Computed values

- cubic Fe₃Sn₇ in Im3̄m, (100) slab: RPBE (remark: relaxed again into space group I4/mmm) E_ads of COOH (RPBE) -0.42 eV, E_ads of HCOO (RPBE) -1.08 eV, E_ads(COOH) − E_ads(HCOO) (RPBE) 0.653 eV
- orthorhombic Mn₂CoSn in Imm2, (112) slab: RPBE (remark: relaxed again to an a axis 9% longer than its try's) E_ads of COOH (RPBE) -0.78 eV, E_ads of HCOO (RPBE) -1.39 eV, E_ads(COOH) − E_ads(HCOO) (RPBE) 0.61 eV
- rhombohedral LaMg₂Ni₉ in R3̄m, (022̄1) slab: RPBE E_ads of COOH (RPBE) -1.80 eV, E_ads of HCOO (RPBE) -2.34 eV, E_ads(COOH) − E_ads(HCOO) (RPBE) 0.541 eV
- FeSn4 in P4/mmm, (101) surface: RPBE E_ads of COOH (RPBE) -0.39 eV, E_ads of HCOO (RPBE) -0.90 eV, E_ads(COOH) − E_ads(HCOO) (RPBE) 0.512 eV